First-principles data

Q: What does a mean-field microkinetic model on r2SCAN+rVV10//rev-vdW-DF2 (worse than guessing on published processes) give for the TiF4/purge/SiH3CH3/purge sequence for thermal TiSi2 ALD on C54-TiSi2(111) with Si termination (doses: 10 Pa for 2 s then 100 Pa for 10 s, with 5 s purges) (remark: this model missed its lab check; some by-products' volatility is assumed; saturation is unsure, as dense layers rebuild the surface; no growth of TiSi2, with solid SiC favoured; that may be false, as this functional puts deposition too far uphill; not yet steady)?
A: The net per-cycle Si growth at 200 °C is 0.00 atoms/nm² and the net per-cycle Ti growth at 200 °C is 0.00 atoms/nm².

Q: What does a mean-field microkinetic model on RPBE//rev-vdW-DF2 (worse than guessing on published processes) give for thermal ALD of WSi2 on Si-terminated tetragonal WSi2(112) using WOCl4 and then SiH3Cl (doses: 10 Pa for 2 s then 100 Pa for 10 s, with 5 s purges) (remark: this model missed its lab check; some by-products' volatility is assumed; saturation is unsure, as dense layers rebuild the surface; no growth of WSi2, with solid SiO2 favoured; that may be false, as this functional puts deposition too far uphill)?
A: The net per-cycle Si growth at 100 °C is 0.00 atoms/nm², the net per-cycle W growth at 100 °C is 0.00 atoms/nm², the net per-cycle Si growth at 200 °C is 0.00 atoms/nm², the net per-cycle W growth at 200 °C is 0.00 atoms/nm², the net per-cycle Si growth at 400 °C is 0.089 atoms/nm² and the net per-cycle W growth at 400 °C is 0.044 atoms/nm².